Compound; Symmetry; System; Theory; Remark; Result
silicon–carbon bond cleavage by HF under aqueous conditions for SiC or SiCO modeled as the cluster Si(OH)3-CH2SiH3; -; with 6 extra explicit water molecules and 1 M etchant, via an associative route other than the lowest route identified; r²SCAN-D4/SMD//B3LYP-D4; this method missed its lab check; Gibbs free energy barrier at 25 °C (largest rise from the reactants or any preceding minimum) 158.2 kJ/mol
oxygen interstitial near the heterointerface of an amorphous Al2O3 film on amorphous InGa3Zn2O8; -; depth 0.2 Å in a-Al2O3 from interface 1, q = +1: 1 Ga and 1 O neighbours, q = -2: 2 Ga and 1 Zn neighbours; HSE06; "one site in one model; its depth differs with its charge"; "net spin magnetic moment in charge state -2 0.00 μ_B; nearest-neighbour distance of the O atom (O–Ga), q = -2 1.843 Å; IAO-based partial atomic charge on O at total charge -2 -0.93 e"
Al(100) + 12.6 I/nm² (adsorbed on the bare surface); -; reaction HI(g) → I(surface) + 1/2 H2(g), in-plane supercell area: 1.27 nm2; RPBE//r²SCAN+rVV10; "r2SCAN+rVV10 missed its lab check; a lower structure may exist; a rebuilt layer, which a real surface needn't reach"; mean ΔE_rxn from zero up to this coverage -0.71 eV
second transition state in the aqueous oxidation of the Si-H bond of Si(SiH3)F2-H (a cluster model of silicon) by H2O2 with HCl; -; "3 further explicit waters, etchant at 1 mol/L, its parts already together, multistep oxidation; at this point: Si-O forms, H-O forms, Si-H breaks, O-O breaks and H transfer"; B3LYP-D4/C-PCM; -; "internuclear distance of the scissile Si–H bond to the leaving group 1.557 Å; magnitude of the unstable-mode frequency 599 cm-1; forming Si–O bond distance 2.949 Å; ∠(forming bond, bond to LG) 92 °"
amorphous In-Ga-O with In:Ga = 1:5; -; 60 Ga atoms, pristine, quenched model 8; r2SCAN; "such values missed their lab check; a learned potential made the glass"; "mean absolute ⁷¹Ga NQCC (C_Q) over all Ga nuclei 16.6 MHz; mean absolute ⁷¹Ga C_Q of the 34 GaO4 sites 18.0 MHz; mean absolute ⁷¹Ga C_Q of the 23 GaO5 sites 14.6 MHz; mean absolute ⁷¹Ga C_Q of the 3 GaO6 sites 14.9 MHz"
wurtzite zinc oxide; -; Na_Zn–Ag_Zn, q = 0, point group Cs; RPBE at r²SCAN's lattice; -; ⟨d(Na–O)⟩ over 4 O neighbors of the defect Na 2.176 Å
Zn4/Rh(111); -; most stable structure that is 3D or stands on the surface; PBEsol; -; "shortest intracluster Zn–Zn distance 2.50 Å; shortest distance to a surface Rh atom 2.47 Å; cluster charge by Bader (QTAIM) partitioning 0.78 e; net Hirshfeld spin moment of the cluster 0.0 μ_B; cluster–substrate binding energy excluding the relaxation of the detached cluster (positive = bound) 5.94 eV"
a single Bi adatom on bare ZrN(100); -; -; transition-state theory on RPBE with r²SCAN+rVV10's prefactor; "the same calculation in r2SCAN+rVV10 missed its lab check on barriers; the program warned about an electronic state"; "rate constant k_hop(25 °C) per path, easiest direction 530 s⁻¹; rate constant k_hop(100 °C) per path, easiest direction 46000 s⁻¹; rate constant k_hop(250 °C) per path, easiest direction 7.6e+06 s⁻¹; rate constant k_hop(400 °C) per path, easiest direction 1.3e+08 s⁻¹"
amorphous In-Ga-Zn-O (In:Ga:Zn = 2:1:3); -; "Zn atom (bonded to 4 O; to 5 O without the defect; 2.53 Å from the defect) at an O vacancy (charge +2; the missing O was bonded to 2 Ga and 2 Zn; nearest metals Ga at 1.9 Å, Zn at 2.4 Å, Ga at 2.4 Å, Zn at 2.5 Å and Zn at 3.6 Å)"; r2SCAN; "such values missed their lab check; a learned potential made the glass; includes a lasting rearrangement of the glass"; "⁶⁷Zn quadrupolar coupling constant C_Q 24.9 MHz; EFG asymmetry parameter η 0.44"
OH-terminated α-cristobalite SiO2(101) with 4.9 single Si-OH groups per nm²; -; "band of the O-H stretch of weakly hydrogen-bonded OH bonded to Si (the lower in wavenumber of 2 such; 3 modes per cell) at the reacting site before the step O-H* + Si(nPr)(OMe)3 → O-Si(OMe)3* + C3H8, slab model with a cell area of 1.6 nm²"; r²SCAN+rVV10; -; "average bond length for the stretching mode 0.968 Å; longitudinal interatomic force constant (Cartesian IFC) of the bond 47.1 eV/Å²; H···O hydrogen bond distance 2.30 Å"
beryllium (Be); P63/mmc; tensile axis ∥ [2-1-10], all other σij = 0; r2SCAN; -; "transverse strain along [0001] at 1% tensile strain 0.0 %; transverse strain along [0001] at 2.5% tensile strain -0.1 %; transverse strain along [0001] at 5% tensile strain -0.2 %; transverse strain along [0001] at 7.5% tensile strain -0.4 %; transverse strain along [0001] at 10% tensile strain -0.7 %; transverse strain along [0001] at 12.5% tensile strain -1.1 %"
dissociation step [Ba(C3H3O4)(H2O)8]⁺ = [Ba(C3H2O4)(H2O)8] + H⁺ (aqueous); -; ligand, in any protonation state: malonate; ωB97M-V/SMD//B3LYP-D4 with no outer waters and a literature proton hydration energy; "this method missed its lab check; the method's mean absolute error on like measurements is 4.1 log units"; "−log₁₀ Ka (T = 25 °C) 6.2; standard reaction free energy ΔG° at 25 °C 35.1 kJ/mol"
CuAl2; I4/mcm; randomly placed P atoms on Al sites, 6.2 per 100 lattice sites, or 9% of the Al sites; r²SCAN on PBEsol geometries; -; "approximate relative contribution of copper to the PDOS at EF 53 %; approximate relative contribution of aluminum to the PDOS at EF 40 %; approximate relative contribution of phosphorus to the PDOS at EF 7 %"
the reaction CH2C(CH)O* → CH2C(C)O* + H* on Al/Cu-terminated η2-CuAl(001) (axes b < c < a); -; -; optB88-vdW//rev-vdW-DF2; the same calculation in rev-vdW-DF2 missed its lab check; forward activation barrier from the adsorbed reactant 1.49 eV
H-covered GaN(000-1); -; "reaction Zn(C2H5)2(g) + H* → ZnC2H5* + C2H6(g) (exchange with a surface group; the molecule's C atom bonds to the surface group's H atom, and the rest of the molecule stays on the surface) at a surface N atom, H on three top atoms in four, 1.05 nm² cell"; r²SCAN+rVV10; -; "Bader charge of the reacting N atom at the transition state -1.60 e; Bader charge of the reacting H atom at the transition state 0.35 e; Bader charge of the reacting Zn atom at the transition state 0.93 e; Bader charge of the reacting C atom at the transition state -0.34 e"
diamond-cubic germanium; Fd-3m; Nb_Ge, at the measured lattice, charge -1, spin 1, about Td symmetry, nucleus: Nb with 4 Ge at 2.53 Å, part of the defect and with the most spin; HSE06; "transition-metal guests' couplings missed their lab check; much of the isotropic part may be the PAW potential's error; the PAW potential put a test molecule's isotropic part far off; the orbital term is left out, and may be large"; isotropic part of the ⁹³Nb hyperfine tensor -48.6 MHz